Hf$_{2}$MnOs (Fm$\bar{3}$m) by r2SCAN → density ρ 14.68 g/cm^3, energy above the convex hull of competing phases 64 meV atom⁻¹, cohesive energy per atom 6.41 eV/atom, DOS at the Fermi level 0.56 per eV per atom
strontium pyroniobate (Cmcm), no spin by r2SCAN → formation energy per atom -3.2 eV/atom
AlAs$_{2}$Ir$_{2}$KPt$_{2}$Zr$_{2}$ (R$\bar{3}$m) by r2SCAN → cell volume per atom 20 A^3/atom
Er$_{2}$RhSi$_{3}$ (P6$_{3}$/mmc), (10$\bar{1}$1) surface plane by r2SCAN → E$_{vac}$ − E$_{F}$ 3.9 eV
Cu$_{4}$Ge (I4/m), (121) surface plane by r2SCAN → r2SCAN E$_{ads}$(H$_{2}$O, molecular) -0.33 eV
Cu$_{3}$Hf$_{5}$In$_{3}$Pt$_{2}$Sn$_{2}$ (R3m) by HSE06 → computed bandgap 0.3 eV
Al$_{4}$Cd$_{3}$Se$_{15}$Zn$_{7}$ (P1) by HSE06 → computed bandgap 2.7 eV
Al$_{2}$Fe$_{4}$Ta (R$\bar{3}$m) by r2SCAN → shear elastic modulus 92 GPa, Young's modulus 231 GPa
natisite-type GeNa$_{2}$O$_{5}$Ti by HSE06 → formation energy per atom -2.3 eV/atom
rhenium(III) bromide (R$\bar{3}$m) by r2SCAN+rVV10 → computed bandgap 1.0 eV
AgCd2InSe4 (I-42m) by r2SCAN → formation energy per atom -0.6 eV/atom
AlAu$_{4}$Be$_{2}$Ir$_{2}$ (I4/mmm), (001) surface plane, slab: large by r2SCAN → E$_{ads}$(H) from r2SCAN 0.07 eV, E$_{ads}$(O) from r2SCAN 2.55 eV, hydrogen adsorption energy minus oxygen adsorption energy with the r2SCAN meta-GGA functional -2.48 eV